Q: What does RPBE give for a cubic Co₂₁B₆Sb₂(100) slab (space group Fm3̄m, cubic) (slab: large)?
A: The sulfur adsorption energy calculated with the RPBE functional is -2.726 eV.

Task: estimate the RPBE result for the (110) surface of HfCuAl (space group Amm2) (slab: large).
Answer: sulfur adsorption energy calculated with the RPBE functional -2.92 eV

Task: estimate the RPBE result for a cubic ZrRh₃B(111) slab (space group Pm3̄m, cubic).
Answer: sulfur adsorption energy calculated with the RPBE functional -2.31 eV

Task: estimate the RPBE result for tetragonal BaPtAuSn₂ (space group P4/nmm, tetragonal) (remark: −1.38 eV on another face).
Answer: sulfur adsorption energy calculated with the RPBE functional -1.11 eV

Task: estimate the RPBE result for a tetragonal MgPd₇As₂(116) slab (space group I4/mmm, tetragonal) (slab: large).
Answer: sulfur adsorption energy calculated with the RPBE functional -1.219 eV

Task: estimate the RPBE result for monoclinic Ni₃Si₄ (space group C2/m, monoclinic) (remark: −0.65 eV and −1.18 eV on other faces).
Answer: sulfur adsorption energy calculated with the RPBE functional -0.84 eV

Q: What does RPBE give for an orthorhombic CaMg₃Cu(131) slab (space group Cmmm, orthorhombic) (slab: large)?
A: The sulfur adsorption energy calculated with the RPBE functional is -2.43 eV.

Task: estimate the RPBE result for a monoclinic CuHgAuSnTe₃S(001) slab (space group Cm, monoclinic) (remark: relaxed again to a volume 11% larger than its try's).
Answer: sulfur adsorption energy calculated with the RPBE functional 0.69 eV

Q: What does RPBE give for the (110) surface of Li3Pt3As2 (space group Cmcm)?
A: The sulfur adsorption energy calculated with the RPBE functional is -1.18 eV.

Task: estimate the RPBE result for hexagonal Ti₆GaGe (space group P6̄m2, hexagonal) (remark: −3.62 eV on another face).
Answer: sulfur adsorption energy calculated with the RPBE functional -2.92 eV

Q: What does RPBE give for the (0001) surface of CaCu5 (space group P6/mmm) (slab: large) (remark: relaxed again to a volume 9% larger than its try's)?
A: The sulfur adsorption energy calculated with the RPBE functional is -1.99 eV.

Task: estimate the RPBE result for the (112) surface of YCuGa3 (space group I-4m2).
Answer: sulfur adsorption energy calculated with the RPBE functional -1.34 eV